Calculated properties

| Formula | Space group | Case | Method | Result | measured |
|---|---|---|---|---|---|
| anatase-type SnO2 | I41/amd | (110) surface, 4.3 Å film | HSE06@PBE | E_vac − E_CBM 4.9 eV | SnO2 (P42/mnm): electron affinity = 4.8 eV |
| (010) monoclinic AlAs2Ga3P2 surface | No. 8 | film thickness 9.9 Å | PBEsol+SOC | calculated bandgap 0.8 eV | - |